Computed values

La6AsSe5 (C2/m)
functional: r2SCAN+rVV10
calculated band gap: 0.00 eV

Cu2Li14S9 (P-3, trigonal)
functional: r2SCAN
calculated band gap: 0.00 eV

C15H17N5O2 (P-1, triclinic)
functional: HSE06
calculated band gap: 4.64 eV

Np2LiNa3Se6 (C2/m, monoclinic)
functional: r2SCAN+rVV10
calculated band gap: 1.15 eV

C4H9N7 (P21/m)
functional: HSE06
calculated band gap: 6.46 eV

V4CrCuO12 (C2, monoclinic)
functional: HSE06
calculated band gap: 1.41 eV

PtLa8Se4S3 (R-3m, rhombohedral)
functional: HSE06
calculated band gap: 0.00 eV

BaNa2Rb2Sb2 (R-3m, rhombohedral)
functional: HSE06
calculated band gap: 1.31 eV